Calculated properties

1. Mo(110) (clean surface), I atom (bonded to H, and to 2 Mo of the surface) of intact adsorbed HI, θ = 0.89 nm⁻²: RPBE ΔSCF on r2SCAN+rVV10 geometries (remark: its lab check passed, but had no case like this; at best metastable, as a reacted form is lower) I 3d5/2 binding energy (referenced to the Fermi level, calibrated to one measured line) 620.95 eV
2. pristine (0001) facet of β-phase Si3N4, I atom (in H2ISi; bonded to Si, and to Si of the surface) of reacted SiH2I2 (split into H2ISi (on N and Si) and I (on Si)), θ = 0.67 nm⁻²: HSE06 ΔSCF on r2SCAN+rVV10 geometries (remark: its lab check passed, but had no case like this; the surface is metastable, as it has a lower form; other products may be lower) I 3d5/2 binding energy (referenced to the vacuum level of the adsorbate-free surface, calibrated to one measured line) 626.58 eV
3. α-cristobalite SiO2(101) with 4.9 single silanols per nm², I atom (in a molecule with no bond to the surface; bonded to 5 F) of intact adsorbed IF5, coverage 0.61 per nm²: PBEsol ΔSCF on r2SCAN+rVV10 geometries (remark: its lab check passed, but had no case like this) I 3d5/2 binding energy (referenced to the vacuum level of the adsorbate-free surface, calibrated to one measured line) 631.75 eV
4. amorphous Al2O3 with 7.2 F per nm², I atom (bonded to Si, and to Al of the surface) of intact adsorbed SiH2I2, coverage 0.90 per nm²: PBEsol ΔSCF on r2SCAN+rVV10 geometries (remark: its lab check passed, but had no case like this; one small patch, and a learned potential made the glass; the surface is metastable, as it has a lower form) I 3d5/2 binding energy (referenced to the vacuum level of the adsorbate-free surface, calibrated to one measured line) 627.06 eV
5. hydroxylated monoclinic HfO2(-111) surface (2.3 terminal OH/nm², 2.3 bridging OH/nm²), I atom (in I3Si; bonded to Si, and to Hf of the surface) of reacted SiI4 (split into I3Si (on Hf and O) and I (on Hf)), θ = 0.76 nm⁻²: PBEsol ΔSCF on r2SCAN+rVV10 geometries (remark: its lab check passed, but had no case like this; other products may be lower) I 3d5/2 binding energy (referenced to the vacuum level of the adsorbate-free surface, calibrated to one measured line) 625.64 eV
6. bare NiSi(010), in the setting Pnma, whose b is the shortest axis, I atom (bonded to Hf, and to Ni of the surface; one of 2 alike) of intact adsorbed HfI4, coverage 0.89 per nm²: r2SCAN ΔSCF on r2SCAN+rVV10 geometries (remark: its lab check passed, but had no case like this; the thin slab distorts; the surface is metastable, as it has a lower form; partly dissociated, with a bond stretched by over 18%; at best metastable, as a reacted form is lower) I 3d5/2 binding energy (referenced to the Fermi level, calibrated to one measured line) 619.29 eV